First-principles data

MgGeAs₂ (I-42d) was studied in LDA, where its E_f equals -0.24 eV per atom. The (001) surface of tetragonal gamma-LiAlO₂ (7.9-Å-thick slab) was studied in HSE06@PBE, where its calculated band gap equals 5.40 eV. Within PBE, TaW (Cmmm) is found to have a mean atomic volume of 17.0 Å³/atom. Within r²SCAN, ordered Sc₀.₂₅Ga₀.₇₅N (Pm-3m) is found to have a formation energy referenced to the Fm-3m phases of ScN and GaN of 84.06 meV/atom. Within PBE, a neutral oxygen-site vacancy (V(O)) (site 2 of 2) in IrO₂ (Cmmm) (+1% biaxial (110) strain, 24-atom supercell, O-rich conditions) (remark: doubtful: it includes the strain energy of another functional's geometry) is found to have a formation enthalpy of 3.21 eV. Within MACE-MPA-0 (machine-learned potential), Cd₂Hg₂ZnTe₅ (R3m) is found to have a Hill shear modulus of 13.64 GPa, an E_VRH of 36.33 GPa, a C11 of 57.81 GPa, a C12 of 26.78 GPa, a C13 of 22.19 GPa and a C33 of 66.18 GPa. Within PBE+D3(BJ), a neutral hydrogen-site vacancy (V(H)) in Sr₂MgH₆ (P-3m1) (27-site supercell) (remark: doubtful) is found to have a M_tot per cell of 1 μB. Within LDA, the (110) surface of orthorhombic tridymite (SiO2) (C2221) (4.4 Å film) is found to have a CBM depth below vacuum of 2.60 eV. When SiO2 (phase not stated) is measured, the electron affinity is 0.9 eV.